Simulation summary

## NiAs-type TiTe, at 3 GPa
HSE06 results
mean density of states in a window of roughly ±0.2 eV centred on EF: 0.396 states/eV per atom
mean Fermi speed: 2.799 10⁵ m/s